amorphous Ga2O3, O atom (neighbours Ga at 1.77 Å (which has 4 O), Ga at 1.94 Å (3 O), Ga at 1.95 Å (6 O); 3.23 Å from the defect) at an O vacancy (charge 0; the missing O was bonded to 3 Ga; nearest metals Ga at 1.7 Å, Ga at 1.9 Å, Ga at 3.1 Å, Ga at 3.2 Å and Ga at 3.7 Å) | LAK on r2SCAN geometries (remark: such values missed their lab check; a learned potential made the glass; includes a lasting rearrangement of the glass) | quadrupole coupling C_Q of ¹⁷O 4.83 MHz | field-gradient asymmetry η 0.33